Relaxed structures from a DFT study of a Ge dangling bond (backed by three Ge) near the interface of GeO2 on Ge(001)

They can include metastable forms and reference structures, such as a clean host or a free molecule. Learned potentials proposed many of the starting structures, and made any amorphous part.

A reaction's end (Ge124H6O63, charge -1, net moment 1 μB), relaxed in r2SCAN:
193
Lattice="11.3532 0 0 0 11.3532 0 0.4811 -0.3806 28.5721" pbc="T T T"
O 1.341 0.991 0.009
O 5.158 4.654 0.148
H 3.796 6.694 0.125
O 5.811 0.581 0.554
O 8.595 8.21 0.808
O 3.193 2.799 0.877
Ge 2.638 7.421 0.873
H 11.191 5.446 1.057
Ge 4.131 9.481 1.161
Ge 7.231 1.355 1.314
Ge 9.825 9.401 1.336
Ge 2.018 1.614 1.522
Ge 4.309 4.004 1.568
Ge 10.227 4.379 1.567
Ge 7.441 7.135 1.707
Ge 2.924 5.674 2.719
Ge 0.263 8.281 2.682
Ge 8.648 11.172 2.667
Ge 0.214 2.757 2.785
Ge 5.715 8.46 2.817
Ge 3.12 11.142 2.757
Ge 5.934 2.748 2.887
Ge 8.757 5.609 3.051
Ge 10.094 1.269 4.105
Ge 1.538 9.849 4.141
Ge 4.48 1.257 4.214
Ge 1.576 4.226 4.211
Ge 4.413 6.943 4.228
Ge 7.212 9.855 4.189
Ge 7.282 4.163 4.331
Ge 10.206 7.077 4.318
Ge 8.724 2.688 5.627
Ge 3.031 2.75 5.573
Ge 2.981 8.422 5.583
Ge 8.664 8.468 5.628
Ge 0.125 11.238 5.594
Ge 0.202 5.595 5.707
Ge 5.812 5.564 5.689
Ge 5.871 11.254 5.683
Ge 1.573 1.33 6.978
Ge 7.255 7.022 7.035
Ge 4.414 9.816 7.032
Ge 7.297 1.311 7.08
Ge 4.411 4.131 7.082
Ge 10.118 4.137 7.053
Ge 1.623 7.014 7.086
Ge 10.078 9.857 7.072
Ge 2.987 -0.09 8.405
Ge 8.674 5.584 8.423
Ge 8.685 -0.093 8.523
Ge 0.191 2.728 8.461
Ge 5.857 2.725 8.475
Ge 3.018 5.578 8.506
Ge 0.16 8.418 8.466
Ge 5.835 8.415 8.472
Ge 1.6 9.843 9.85
Ge 4.399 1.306 9.854
Ge 10.133 1.327 9.908
Ge 1.585 4.146 9.908
Ge 7.272 4.183 9.857
Ge 4.447 6.996 9.915
Ge 10.08 6.985 9.87
Ge 7.241 9.833 9.912
Ge 0.205 -0.121 11.294
Ge 5.775 -0.108 11.295
Ge 3.022 2.724 11.315
Ge 8.709 2.8 11.267
Ge 5.855 5.555 11.314
Ge 11.496 5.573 11.295
Ge 3.018 8.449 11.289
Ge 8.668 8.396 11.309
Ge 7.202 1.403 12.583
Ge 1.63 1.267 12.733
Ge 4.424 4.158 12.749
Ge 1.583 7.017 12.658
Ge 7.243 6.977 12.74
Ge 10.133 9.812 12.692
Ge 10.107 4.172 12.762
Ge 4.384 9.847 12.789
Ge 8.629 -0.029 13.886
Ge 11.572 2.694 14.099
Ge 2.965 5.609 14.096
Ge 11.577 8.391 14.149
Ge 5.852 2.729 14.155
Ge 8.684 5.613 14.182
Ge 5.788 8.376 14.155
Ge 2.994 -0.103 14.29
Ge 7.32 9.87 15.314
Ge 10.061 1.249 15.374
Ge 1.629 4.127 15.509
Ge 7.258 4.173 15.575
Ge 4.277 7.028 15.622
Ge 10.179 6.971 15.599
Ge 4.526 1.274 15.668
Ge 1.553 9.791 15.737
Ge 9.164 8.962 16.587
Ge 10.888 10.781 16.742
Ge 8.935 2.873 16.786
Ge 6.032 -0.223 16.903
Ge 3.34 3.047 16.93
Ge 11.351 5.258 16.919
Ge 5.641 5.468 16.89
O 10.102 4.072 17.322
Ge 2.951 8.408 17.271
O 4.489 4.27 17.544
H 6.913 0.614 17.827
O 6.403 6.442 18.18
O 8.382 8.879 18.195
O 8.438 2.137 18.33
H 0.572 5.597 18.274
O 10.788 0.188 18.363
O 2.523 2.479 18.4
Ge 4.701 9.728 18.38
O 2.085 7.431 18.556
O 3.96 -0.254 19.232
O 10.663 7.529 19.285
O 6.738 3.897 19.564
O 5.501 8.747 19.639
O 1.109 9.757 19.637
Ge 6.363 7.229 19.746
Ge 9.191 8.428 19.673
Ge 8.236 2.996 19.828
Ge 0.946 8.019 19.762
Ge 11.085 10.81 19.915
Ge 2.616 2.969 20.073
O 9.643 3.963 20.151
O 3.85 4.178 20.304
O 1.132 3.773 20.481
O 7.964 7.479 20.454
O 9.733 9.858 20.535
Ge 5.513 4.412 20.726
Ge 3.975 0.229 20.899
O 5.652 6.141 20.933
O 11.528 0.734 20.98
O 2.877 1.567 21.075
O 8.036 1.907 21.179
O 5.603 0.703 21.321
Ge 10.953 3.889 21.301
O 1.213 7.616 21.437
O 3.503 10.212 21.856
O 10.839 5.454 22.016
Ge 6.562 1.912 22.13
O 5.887 3.531 22.191
O 10.697 2.752 22.593
O 5.716 8.432 22.563
Ge 11.263 1.103 22.672
Ge 0.41 6.727 22.73
Ge 4.417 9.482 23.15
O 10.084 -0.01 23.254
O 3.433 2.838 23.64
O 10.463 7.56 23.603
O 1.322 0.995 23.694
O 1.731 6.186 23.734
O 7.727 6.422 23.651
Ge 6.135 7.168 23.736
O 6.935 1.527 23.77
O 4.697 6.117 23.848
H 3.97 3.528 24.047
O 3.214 8.581 24.035
O 4.993 10.814 24.126
Ge 3.191 6.877 24.437
O 7.901 10.345 24.542
Ge 2.117 2.252 24.624
Ge 9.249 6.708 24.58
Ge 6.53 0.072 24.651
Ge 9.483 -0.276 24.885
O 0.993 3.558 24.869
O 10.042 5.21 25.031
O 6.023 8.176 25.176
O 10.387 9.785 25.598
H 9.42 0.988 25.717
Ge 11.227 4.311 25.967
O 8.735 7.584 26.014
O 2.789 1.583 26.089
O 3.076 6.582 26.141
O 6.419 0.598 26.309
O 1.618 10.319 26.402
Ge 7.09 7.944 26.533
O 0.519 7.758 26.726
O 10.401 2.994 26.791
Ge 11.523 9.454 26.856
Ge 2.644 0.176 27.105
O 0.8 5.149 27.192
O 6.414 6.524 27.277
Ge 1.755 6.645 27.339
O 4.175 10.714 27.374
O 6.937 9.4 27.489
Ge 5.917 10.851 27.574
O 8.23 4.41 27.679
Ge 9.418 3.236 28.242
O 10.871 9.843 28.436
O 8.629 1.677 28.539
Ge 6.998 5.383 28.487

A reaction's end (Ge124H6O63, charge -1, net moment 1 μB), relaxed in r2SCAN:
193
Lattice="11.3532 0 0 0 11.3532 0 0.4811 -0.3806 28.5721" pbc="T T T"
O 1.356 1.063 0.021
O 5.066 4.858 0.215
O 5.803 0.525 0.548
O 8.726 8.202 0.833
O 3.213 2.862 0.909
H 11.249 5.383 0.949
Ge 7.216 1.31 1.325
Ge 4.101 9.345 1.256
Ge 9.945 9.39 1.4
Ge 2.078 1.629 1.543
Ge 10.287 4.347 1.533
Ge 4.342 4.048 1.616
Ge 7.525 7.164 1.717
Ge 2.3 7.608 1.707
Ge 8.704 11.174 2.64
Ge 0.278 2.761 2.811
Ge 3.199 11.146 2.771
Ge 5.976 2.759 2.882
Ge 3.062 5.644 2.925
Ge 0.297 8.388 2.876
Ge 5.8 8.462 2.866
Ge 8.835 5.601 3.028
Ge 10.144 1.275 4.118
Ge 4.543 1.266 4.239
Ge 7.306 9.855 4.214
Ge 1.635 4.195 4.291
Ge 7.357 4.163 4.334
Ge 4.558 6.955 4.345
Ge 1.625 9.941 4.254
Ge 10.273 7.017 4.375
Ge 3.099 2.732 5.623
Ge 8.784 2.69 5.639
Ge 3.065 8.442 5.627
Ge 8.754 8.46 5.648
Ge 0.178 -0.059 5.66
Ge 5.951 11.26 5.695
Ge 0.276 5.571 5.774
Ge 5.938 5.552 5.76
Ge 1.635 1.352 7.047
Ge 7.358 1.32 7.104
Ge 4.485 4.131 7.115
Ge 10.17 4.128 7.096
Ge 1.695 7.027 7.118
Ge 7.356 7.03 7.087
Ge 4.491 9.833 7.067
Ge 10.145 9.864 7.103
Ge 3.05 -0.089 8.442
Ge 8.742 -0.089 8.543
Ge 0.247 2.741 8.512
Ge 5.917 2.724 8.507
Ge 3.087 5.584 8.529
Ge 8.75 5.586 8.471
Ge 0.226 8.426 8.493
Ge 5.906 8.421 8.497
Ge 4.455 1.311 9.885
Ge 10.185 1.327 9.938
Ge 1.643 4.166 9.938
Ge 7.326 4.189 9.885
Ge 4.508 7.005 9.938
Ge 10.151 6.991 9.903
Ge 1.659 9.847 9.881
Ge 7.299 9.843 9.938
Ge 0.255 -0.122 11.321
Ge 5.827 -0.106 11.32
Ge 3.07 2.729 11.332
Ge 8.76 2.804 11.29
Ge 0.204 5.583 11.33
Ge 5.907 5.558 11.338
Ge 3.072 8.45 11.312
Ge 8.722 8.4 11.325
Ge 7.249 1.411 12.602
Ge 1.632 7.029 12.688
Ge 10.175 9.811 12.713
Ge 1.674 1.276 12.751
Ge 4.464 4.162 12.764
Ge 10.155 4.178 12.783
Ge 7.298 6.983 12.755
Ge 4.431 9.852 12.807
Ge 8.669 -0.027 13.901
Ge 0.258 2.697 14.118
Ge 3.004 5.607 14.111
Ge 5.886 2.73 14.165
Ge 8.733 5.621 14.202
Ge 0.255 8.39 14.174
Ge 5.836 8.379 14.162
Ge 3.033 -0.098 14.301
Ge 7.351 9.88 15.328
Ge 10.096 1.251 15.388
Ge 1.657 4.138 15.526
Ge 7.286 4.183 15.573
Ge 4.323 7.029 15.616
Ge 10.215 6.973 15.64
Ge 4.56 1.278 15.679
Ge 1.578 9.806 15.738
Ge 9.191 8.977 16.603
Ge 8.939 2.864 16.777
Ge 10.92 10.794 16.768
Ge 3.367 3.049 16.926
Ge 5.67 5.468 16.892
Ge 6.039 11.115 16.921
Ge 11.368 5.236 16.956
Ge 2.96 8.385 17.23
O 10.112 4.048 17.328
O 4.518 4.27 17.544
H 6.903 0.575 17.878
O 6.434 6.434 18.189
O 8.375 8.92 18.199
O 8.398 2.11 18.3
H 0.573 5.502 18.335
O 10.825 0.193 18.401
O 2.542 2.476 18.392
O 2.062 7.346 18.446
Ge 4.673 9.714 18.367
O 10.611 7.479 19.207
O 3.91 11.083 19.213
O 6.697 3.875 19.542
O 1.12 9.653 19.521
Ge 0.916 7.923 19.648
O 5.473 8.739 19.63
Ge 6.357 7.237 19.743
Ge 9.183 8.422 19.66
Ge 8.181 2.951 19.806
Ge 11.15 10.739 19.909
Ge 2.615 2.994 20.055
O 9.613 3.873 20.131
O 3.795 4.262 20.267
O 1.091 3.709 20.475
O 7.95 7.503 20.461
O 9.791 9.81 20.547
Ge 5.471 4.42 20.693
Ge 3.939 0.218 20.876
O 5.662 6.141 20.934
O 0.36 0.554 21.036
O 2.963 1.639 21.089
O 7.964 1.867 21.159
O 5.581 0.601 21.339
Ge 10.908 3.766 21.291
O 1.152 7.5 21.322
O 3.401 10.234 21.848
O 10.759 5.32 22.026
Ge 6.484 1.885 22.098
O 5.798 3.495 22.138
O 10.639 2.565 22.528
O 5.62 8.457 22.5
Ge 11.677 6.653 22.622
Ge 11.379 0.986 22.695
Ge 4.325 9.489 23.124
O 10.339 -0.214 23.387
O 7.621 6.407 23.495
O 10.377 7.501 23.479
O 1.484 1.033 23.644
O 1.649 6.125 23.621
Ge 6.046 7.162 23.628
O 3.391 3.062 23.709
O 4.629 6.088 23.733
O 6.8 1.553 23.762
O 3.13 8.541 23.973
O 4.909 10.781 24.148
H 4.026 3.59 24.206
Ge 3.114 6.822 24.294
Ge 9.132 6.66 24.427
O 7.863 10.404 24.431
Ge 6.451 0.072 24.624
Ge 2.12 2.323 24.64
O 0.826 3.486 24.805
O 9.78 5.084 24.847
Ge 9.389 -0.145 24.869
O 5.952 8.124 25.102
H 9.201 1.269 25.367
Ge 10.983 4.243 25.809
O 8.681 7.601 25.843
O 2.925 6.465 25.988
O 2.815 1.686 26.112
O 0.462 7.971 26.132
O 10.038 10.189 26.125
O 6.374 0.578 26.29
O 1.517 10.527 26.297
Ge 7.05 7.934 26.441
O 10.268 2.943 26.738
Ge 11.499 9.563 26.795
Ge 1.437 6.723 26.905
O 11.77 5.296 26.951
Ge 2.625 0.252 27.099
O 6.437 6.521 27.241
O 6.867 9.371 27.417
O 4.122 10.725 27.39
Ge 5.873 10.832 27.561
O 8.166 4.357 27.74
Ge 9.385 3.195 28.255
H 1.881 6.99 28.367
Ge 7.002 5.441 28.51
O 11.366 9.474 28.534
O 8.621 1.628 28.551

A reaction's end (Ge124H6O63, charge -1, net moment 1 μB), relaxed in r2SCAN:
193
Lattice="11.3532 0 0 0 11.3532 0 0.4811 -0.3806 28.5721" pbc="T T T"
O 5.078 4.845 0.142
O 5.776 0.592 0.552
O 8.817 8.193 0.645
O 3.196 2.873 0.809
H 11.162 5.392 0.99
Ge 3.944 9.36 1.109
Ge 2.105 7.529 1.248
Ge 7.213 1.358 1.299
Ge 9.875 9.496 1.314
Ge 2.069 1.65 1.482
Ge 4.308 4.058 1.535
Ge 10.226 4.31 1.521
Ge 7.786 6.997 1.482
H 6.587 7.83 2.139
Ge 8.601 11.169 2.632
Ge 0.22 2.716 2.741
Ge 2.931 5.676 2.713
Ge 0.261 8.403 2.669
Ge 3.132 11.144 2.717
Ge 5.925 2.785 2.833
Ge 5.349 8.732 3.024
Ge 8.852 5.547 3.058
Ge 10.068 1.268 4.079
Ge 4.494 1.268 4.184
Ge 1.556 4.217 4.181
Ge 1.552 9.913 4.157
Ge 7.183 9.894 4.204
Ge 7.262 4.185 4.304
Ge 4.35 6.935 4.281
Ge 10.259 7.079 4.287
Ge 3.02 2.749 5.532
Ge 8.711 2.705 5.597
Ge 2.934 8.438 5.608
Ge 8.667 8.457 5.571
Ge 0.101 11.263 5.587
Ge 5.87 -0.057 5.698
Ge 0.224 5.598 5.702
Ge 5.812 5.576 5.692
Ge 1.563 1.346 6.964
Ge 10.108 4.152 7.031
Ge 7.263 7.037 7.021
Ge 4.403 9.836 7.022
Ge 10.054 9.862 7.049
Ge 7.295 1.35 7.091
Ge 4.393 4.129 7.064
Ge 1.601 7.027 7.118
Ge 2.968 -0.083 8.398
Ge 0.178 2.74 8.446
Ge 8.664 5.586 8.415
Ge 8.672 -0.086 8.507
Ge 5.835 2.741 8.475
Ge 3.008 5.575 8.497
Ge 5.831 8.429 8.453
Ge 11.47 8.422 8.463
Ge 4.381 1.312 9.85
Ge 1.574 9.846 9.839
Ge 10.125 1.33 9.895
Ge 1.574 4.151 9.902
Ge 7.253 4.194 9.855
Ge 4.444 6.999 9.899
Ge 10.056 6.989 9.876
Ge 7.231 9.843 9.907
Ge 5.757 -0.106 11.288
Ge 11.542 -0.119 11.291
Ge 3.002 2.722 11.312
Ge 8.692 2.796 11.253
Ge 5.841 5.563 11.316
Ge 11.481 5.573 11.287
Ge 3.003 8.447 11.268
Ge 8.642 8.398 11.311
Ge 7.187 1.402 12.58
Ge 1.572 7.016 12.648
Ge 1.617 1.263 12.735
Ge 4.408 4.159 12.746
Ge 7.225 6.982 12.75
Ge 10.116 9.814 12.69
Ge 10.091 4.168 12.753
Ge 4.367 9.842 12.78
Ge 8.609 -0.032 13.89
Ge 11.554 2.688 14.092
Ge 2.948 5.606 14.093
Ge 11.564 8.388 14.14
Ge 5.835 2.726 14.153
Ge 8.666 5.605 14.175
Ge 5.763 8.374 14.159
Ge 2.974 -0.118 14.287
Ge 7.3 9.866 15.32
Ge 10.05 1.245 15.376
Ge 1.61 4.123 15.503
Ge 7.247 4.166 15.577
Ge 4.256 7.021 15.628
Ge 10.166 6.965 15.584
Ge 4.506 1.266 15.662
Ge 1.542 9.772 15.744
Ge 9.15 8.95 16.585
Ge 10.875 10.768 16.737
Ge 8.931 2.873 16.79
Ge 6.01 -0.226 16.908
Ge 3.32 3.038 16.924
Ge 11.335 5.26 16.909
Ge 5.625 5.46 16.89
O 10.086 4.08 17.339
Ge 2.927 8.382 17.291
O 4.479 4.253 17.54
H 6.889 0.615 17.831
O 6.376 6.435 18.187
O 8.387 8.841 18.2
O 8.457 2.139 18.342
H 0.567 5.621 18.255
O 10.793 0.166 18.364
O 2.506 2.472 18.4
Ge 4.682 9.715 18.383
O 2.09 7.414 18.608
O 3.937 11.078 19.248
O 10.664 7.499 19.355
O 6.748 3.902 19.562
O 5.492 8.745 19.646
Ge 9.187 8.41 19.689
O 1.101 9.736 19.682
Ge 8.249 3.007 19.832
Ge 6.349 7.225 19.751
Ge 0.95 7.999 19.812
Ge 11.076 10.796 19.919
Ge 2.612 2.959 20.071
O 9.639 3.988 20.194
O 3.851 4.164 20.298
O 1.132 3.764 20.497
O 7.948 7.474 20.467
O 9.714 9.857 20.535
Ge 5.512 4.408 20.718
Ge 3.967 0.218 20.909
O 5.639 6.135 20.941
O 11.525 0.732 20.971
O 2.873 1.56 21.078
O 8.039 1.9 21.168
O 5.599 0.694 21.324
Ge 10.961 3.884 21.328
O 1.242 7.594 21.487
O 3.493 10.214 21.889
Ge 6.565 1.909 22.115
O 10.882 5.426 22.096
O 5.89 3.528 22.183
O 10.695 2.73 22.607
O 5.686 8.412 22.576
Ge 11.286 1.089 22.666
Ge 0.432 6.726 22.787
Ge 4.414 9.488 23.178
O 10.14 -0.056 23.257
O 3.438 2.878 23.596
O 10.461 7.561 23.623
O 1.351 1.004 23.684
O 7.715 6.423 23.685
O 6.963 1.53 23.753
Ge 6.126 7.178 23.769
O 1.723 6.234 23.861
H 3.977 3.571 23.998
O 4.689 6.136 23.955
O 3.229 8.611 24.114
O 5.019 10.829 24.125
Ge 6.561 0.082 24.638
Ge 2.15 2.267 24.598
Ge 9.25 6.708 24.596
Ge 3.195 6.917 24.552
O 7.931 10.35 24.551
Ge 9.517 -0.276 24.885
O 1.023 3.568 24.874
O 10.039 5.213 25.064
O 6.051 8.239 25.177
O 10.388 9.787 25.645
H 9.459 1.007 25.685
O 2.87 1.589 26.039
Ge 11.247 4.31 25.965
O 8.749 7.587 26.034
O 6.455 0.624 26.294
O 3.1 6.647 26.273
O 1.647 10.358 26.35
Ge 7.11 7.991 26.532
O 10.432 2.977 26.777
O 0.548 7.797 26.805
Ge 11.571 9.501 26.871
Ge 2.695 0.192 27.064
O 0.804 5.156 27.197
O 6.411 6.571 27.26
O 4.211 10.697 27.344
Ge 1.743 6.648 27.431
O 6.949 9.422 27.523
O 8.132 4.262 27.554
Ge 5.943 10.884 27.554
Ge 9.388 3.187 28.19
Ge 7.03 5.366 28.376
O 1.883 0.638 28.537
O 8.641 1.612 28.504
O 10.977 9.963 28.455

A reaction's end (Ge124H6O63, charge -1, net moment 1 μB), relaxed in HSE06:
193
Lattice="11.3532 0 0 0 11.3532 0 0.4811 -0.3806 28.5721" pbc="T T T"
O 1.357 1.005 0.018
O 8.169 2.055 0.016
O 5.153 4.675 0.183
H 3.808 6.695 0.161
O 5.83 0.56 0.55
O 8.601 8.219 0.84
O 3.185 2.81 0.91
Ge 2.634 7.418 0.888
H 11.204 5.452 1.075
Ge 4.127 9.489 1.163
Ge 7.224 1.344 1.33
Ge 9.823 9.409 1.362
Ge 2.015 1.621 1.536
Ge 4.301 4.013 1.587
Ge 10.231 4.387 1.579
Ge 7.44 7.141 1.716
Ge 2.913 5.68 2.733
Ge 0.247 8.295 2.719
Ge 8.64 11.173 2.688
Ge 0.207 2.757 2.794
Ge 5.704 8.459 2.825
Ge 3.113 11.144 2.768
Ge 5.925 2.744 2.893
Ge 8.751 5.61 3.059
Ge 10.088 1.271 4.116
Ge 4.473 1.258 4.225
Ge 1.565 4.229 4.219
Ge 4.405 6.946 4.236
Ge 1.541 9.857 4.16
Ge 7.201 9.852 4.2
Ge 7.275 4.161 4.336
Ge 10.193 7.071 4.338
Ge 8.719 2.689 5.632
Ge 3.024 2.755 5.575
Ge 2.979 8.423 5.592
Ge 8.655 8.47 5.636
Ge 0.117 11.241 5.604
Ge 0.196 5.594 5.718
Ge 5.805 5.563 5.691
Ge 5.864 11.256 5.691
Ge 1.567 1.335 6.981
Ge 7.247 7.022 7.037
Ge 4.408 9.819 7.039
Ge 7.291 1.314 7.085
Ge 4.403 4.133 7.085
Ge 10.109 4.137 7.06
Ge 1.617 7.017 7.091
Ge 10.07 9.858 7.078
Ge 2.979 -0.086 8.406
Ge 8.666 5.587 8.424
Ge 8.678 -0.09 8.526
Ge 0.184 2.729 8.463
Ge 5.85 2.728 8.476
Ge 3.011 5.579 8.507
Ge 0.152 8.42 8.467
Ge 5.83 8.416 8.472
Ge 1.591 9.846 9.847
Ge 4.391 1.309 9.854
Ge 10.126 1.329 9.908
Ge 1.578 4.147 9.907
Ge 7.263 4.186 9.855
Ge 4.44 6.998 9.912
Ge 10.072 6.988 9.87
Ge 7.235 9.834 9.912
Ge 0.197 -0.119 11.291
Ge 5.768 -0.107 11.29
Ge 3.015 2.726 11.312
Ge 8.702 2.803 11.261
Ge 5.846 5.558 11.31
Ge 11.489 5.575 11.29
Ge 8.662 8.4 11.308
Ge 3.012 8.451 11.281
Ge 7.196 1.406 12.573
Ge 1.578 7.019 12.648
Ge 1.623 1.267 12.727
Ge 4.416 4.161 12.744
Ge 7.235 6.98 12.733
Ge 10.126 9.816 12.69
Ge 10.1 4.174 12.755
Ge 4.376 9.848 12.781
Ge 8.622 -0.022 13.881
Ge 5.844 2.727 14.141
Ge 11.566 2.697 14.089
Ge 2.957 5.613 14.089
Ge 5.779 8.379 14.146
Ge 11.574 8.394 14.136
Ge 8.676 5.615 14.169
Ge 2.985 -0.104 14.28
Ge 7.311 9.876 15.303
Ge 10.054 1.259 15.368
Ge 1.619 4.13 15.5
Ge 7.25 4.172 15.556
Ge 4.272 7.033 15.612
Ge 10.174 6.975 15.577
Ge 4.516 1.275 15.651
Ge 1.546 9.789 15.723
Ge 9.164 8.969 16.563
Ge 10.886 10.787 16.727
Ge 8.925 2.882 16.778
Ge 6.019 -0.22 16.894
Ge 3.333 3.045 16.911
Ge 11.336 5.264 16.9
Ge 5.636 5.464 16.869
O 10.076 4.095 17.295
Ge 2.944 8.408 17.258
O 4.489 4.262 17.502
H 6.902 0.622 17.811
O 6.404 6.419 18.16
O 8.397 8.871 18.169
O 8.428 2.149 18.317
H 0.567 5.609 18.25
O 10.806 0.167 18.356
O 2.539 2.471 18.385
Ge 4.692 9.727 18.371
O 2.075 7.425 18.528
O 3.969 11.081 19.249
O 10.658 7.519 19.27
O 6.751 3.901 19.57
Ge 9.191 8.419 19.648
O 5.504 8.724 19.593
O 1.103 9.724 19.622
Ge 6.365 7.216 19.715
Ge 0.94 7.993 19.741
Ge 8.238 2.994 19.822
Ge 11.098 10.788 19.903
Ge 2.626 2.961 20.053
O 9.654 3.936 20.15
O 3.862 4.163 20.275
O 7.96 7.475 20.417
O 1.135 3.742 20.459
O 9.738 9.845 20.503
Ge 5.514 4.412 20.713
Ge 3.989 0.226 20.906
O 5.648 6.137 20.9
O 11.572 0.678 20.986
O 2.907 1.574 21.061
O 8.027 1.91 21.169
O 5.607 0.71 21.33
Ge 10.966 3.861 21.289
O 1.19 7.584 21.411
O 3.528 10.222 21.878
O 10.868 5.408 22.031
Ge 6.564 1.921 22.127
O 5.886 3.533 22.172
O 10.716 2.706 22.559
O 5.712 8.417 22.571
Ge 11.312 1.075 22.666
Ge 0.41 6.708 22.72
Ge 4.435 9.48 23.164
O 10.171 -0.055 23.277
O 7.719 6.407 23.647
O 10.458 7.519 23.594
O 1.372 1.022 23.681
O 3.442 2.892 23.683
O 1.741 6.205 23.72
Ge 6.132 7.152 23.732
O 6.926 1.545 23.768
O 4.693 6.116 23.855
O 3.239 8.579 24.05
H 3.979 3.57 24.101
O 5.033 10.8 24.132
Ge 3.193 6.878 24.44
O 7.929 10.384 24.527
Ge 2.128 2.275 24.638
Ge 9.239 6.685 24.573
Ge 6.552 0.091 24.653
Ge 9.515 -0.274 24.888
O 0.972 3.545 24.889
O 10.026 5.2 25.053
O 6.031 8.152 25.169
H 9.462 1.014 25.684
O 10.363 9.794 25.672
Ge 11.215 4.306 25.982
O 8.72 7.57 25.992
O 2.786 1.599 26.1
O 3.061 6.575 26.138
O 6.433 0.591 26.312
O 1.603 10.358 26.415
Ge 7.087 7.933 26.527
O 10.394 3 26.816
O 0.553 7.785 26.771
Ge 11.535 9.47 26.892
Ge 2.647 0.195 27.114
O 0.784 5.164 27.189
O 6.427 6.521 27.288
Ge 1.761 6.638 27.35
O 4.179 10.742 27.375
O 6.914 9.39 27.467
Ge 5.918 10.849 27.571
O 8.217 4.39 27.717
Ge 9.416 3.231 28.264
Ge 6.996 5.384 28.5
O 10.908 9.841 28.481
